At the r2SCAN level, tetragonal CuMn₄Hf₅ (P4/mmm) shows an average QTAIM atomic volume of Hf of 15.6 Å³, an average QTAIM atomic volume of Mn of 18.0 Å³ and an average QTAIM atomic volume of Cu of 17.9 Å³. According to r2SCAN, BaBOF3 (P21/c) has an average QTAIM atomic volume of Ba of 23.1 Å³, an average QTAIM atomic volume of B of 1.1 Å³, an average QTAIM atomic volume of O of 13.5 Å³ and an average QTAIM atomic volume of F of 13.4 Å³. At the r2SCAN+rVV10 level, monoclinic GeOF₂ (C2/m) shows an average QTAIM atomic volume of Ge of 7.2 Å³, an average QTAIM atomic volume of O of 15.9 Å³ and an average QTAIM atomic volume of F of 14.3 Å³. According to r2SCAN, tetragonal Mn₃MoV₄ (P4/mmm) has an average QTAIM atomic volume of V of 11.5 Å³, an average QTAIM atomic volume of Mo of 17.8 Å³ and an average QTAIM atomic volume of Mn of 14.9 Å³.